Calculated properties

Pt₆Rh₂Nb in P4₂/mnm by r²SCAN => D(E_F) 0.96 per eV per atom